formula  space group  system  method  remark  result  experiment
ordered PbGe₀.₅Sn₀.₅  P3m1, trigonal  -  r²SCAN  -  lattice constant a 4.569 Å; lattice constant c 15.52 Å; density 7.169 g/cm³; mean distance to the nearest neighbour 2.807 Å; shortest distance from Pb to its first shell of neighbours 2.762 Å; longest distance from Pb to its first shell of neighbours 2.989 Å  -
BrCuILi  P3m1, trigonal  -  r²SCAN  -  mean electron mass 0.25 electron masses  -
rutile GeO₂  -  -  HSE06  -  computed smallest direct gap 3.157 eV  band gap = 4.68 eV (rutile)
Sr2Cu3O4Br2  I4/mmm  +0.5% uniaxial strain along [001]  PBEsol  -  net moment 0.1 μB per atom  -
CoCl2  -  sheet, +3.6% biaxial strain in its plane  r²SCAN  without LO-TO splitting  top optical phonon 246 cm⁻¹  -
C₃GeSn₄  P3m1, trigonal  at 4 GPa  SCAN  -  density of states within about 0.2 eV of the Fermi level 0.228 states/eV per atom  -
TiSiC2  P3m1  on the lattice of ZrSiC2  GW (G₀W₀@PBE)  -  computed smallest direct gap 1.754 eV  -
C₃GeSi₃Sn  Pmm2, orthorhombic  +3% uniaxial strain along [100]  PET-MAD-S 1.6 (machine-learned potential)  -  energy relative to the unstrained cell 9.771 meV/atom; uniaxial stress, positive in tension 7.401 GPa  -
orthorhombic MgGeN2  Pna21  +3% biaxial strain in the (100) plane, other dimensions held  LDA  -  mean distance to the nearest neighbour 1.929 Å; shortest distance from N to its first shell of neighbours 1.871 Å; longest distance from N to its first shell of neighbours 2.147 Å  -
GeSiC2  R3m  +0.5% biaxial strain in the (11-20) plane  GFN1-xTB (tight binding)  -  volume 12 Å³ per atom  -
BiS₃Sb  -  nanosheet, -1.5% uniaxial strain in its plane, at right angles to a shortest lattice vector  LDA  -  energy relative to the unstrained cell 1.423 meV/atom; uniaxial stress, positive in tension -1.154 N/m  -
GeSiTaTi  Pmmm, orthorhombic  +2% biaxial strain in the (001) plane  LAK  -  density of states within about 0.2 eV of the Fermi level 0.444 states/eV per atom  -
Ge₄Si₄Ti₃Zr  C2, monoclinic  +1% uniaxial strain along [001]  r²SCAN  -  volume 16 Å³ per atom  -
BiSSbTe₂  R3m, rhombohedral  -  PBE+D3(BJ)  -  volume 30 Å³ per atom  -
AsInNSc  P3m1, trigonal  -  LDA  -  volume 20 Å³ per atom  -
barium strontium hafnium oxide BaSrHf₂O₆  I-42m, tetragonal  -1% biaxial strain in the (110) plane  PBE  -  lattice constant a 5.856 Å; lattice constant c 8.316 Å; density 7.897 g/cm³; mean distance to the nearest neighbour 2.211 Å; shortest distance from Hf to its first shell of neighbours 2.076 Å; longest distance from Hf to its first shell of neighbours 2.112 Å  -